Formula & Space group & Case & Functional & Result \\
\hline
vanadium(II) oxide & Pmmn, orthorhombic & start: r²SCAN & spin-polarised G₀W₀@r2SCAN (with PBEsol+U's spin-orbit coupling added) & fundamental gap from one-shot GW on top of r2SCAN with SOC included 2.38 eV; CBM spin splitting (G0W0+SOC, r²SCAN starting point) 0.00 eV; r2SCAN+G0W0+SOC separation between the conduction band edge and the lowest unoccupied d state 0.00 eV \\
Cu$_{3}$GaO$_{6}$ & C2/m, monoclinic & - & r²SCAN & atomic volume 11.1 Å³/atom \\
Cd$_{2}$MnO$_{4}$ & I4/mmm, tetragonal & - & r²SCAN & magnetic moment per atom 0.00 μB/atom \\
Mn$_{3}$B$_{4}$(112) surface & Immm, orthorhombic & - & r²SCAN & work function φ 4.81 eV \\